formula  symmetry  theory  remark  calculated band gap [eV]  experiment
Cr4C3N  P-6m2  DFT (r2SCAN)  -  0.00  -
ZnCd2HgO4  P1, #1  hybrid DFT (HSE06)  -  1.44  -
ZrAlCuS4  P4_122, #91  DFT (r2SCAN)  -  0.44  -
SnHgAg2TeS3  Cm, #8  G0W0 with spin-orbit coupling  -  0.55  -
lithium orthoantimonate  P2/c, #13  DD-r2SCANH with spin-orbit coupling  -  6.81  -
LaB2C  R-3m, #166  DFT (r2SCAN)  -  0.00  -
Sm2OS2  P2_1/c, #14  hybrid DFT (HSE06)  4f levels left out  3.37  -
Mo3HgTe6  R3m, #160  r2SCAN+rVV10  -  0.95  -
alpha-tetraarsenic tetrasulfide  -  G0W0 with spin-orbit coupling  -  2.95  band gap 2.4 eV (α-realgar)
Bi8La10O27  P1, #1  hybrid DFT (HSE06)  -  2.22  -
Zr2Al4C5  R-3m  hybrid DFT (HSE06)  -  0.00  -
HgH3F3O  P2_1/m, #11  hybrid DFT (HSE06)  -  4.57  -
Ba2LaAlO5  Fmmm  hybrid DFT (HSE06)  -  4.31  -
VAgO4  C2/c, #15  DFT (r2SCAN)  -  1.26  -
Pr3CBr5  C2/m  hybrid DFT (HSE06)  4f levels left out  2.74  -
Hf3Ag4S8  P4_332, #212  hybrid DFT (HSE06)  -  2.07  -